Calculated properties

crystal & symmetry & system & theory & electron effective mass m* [m_0] \\
\hline
Pb2P2O7 & No. 14 & +4.5% biaxial strain parallel to (001) & PBE & 0.90 \\